Computed values

CuI* → Cu* + I*, θ-CuAl2(001), Al-terminated, 6.2 C2H5·nm⁻² pre-adsorbed, A = 1.46 nm²
functional: rev-vdW-DF2
remark: the layer has a lower arrangement that the search missed; the barrier may be too high, as the path starts above the reactants' lowest state; the saddle has no imaginary mode on a rigid slab; the surface itself rearranges
length of the breaking Cu-I bond in the transition state: 3.11 angstrom
net Bader charge of the adsorbate at the transition state: -1.56 e
ZPE correction to the forward barrier: 0.00 eV